Calculated properties

| compound | method | remark | E$_m$(Cl_i) along [22$\bar{1}$], interstitial or interstitialcy [eV] |
|---|---|---|---|
| GB diffusion of Cl in fcc Cu, Σ9 (114)[1$\bar{1}$0] symmetric tilt boundary | RPBE | the same calculation in r2SCAN missed its lab check; may depend on the cell's width | 1.49 |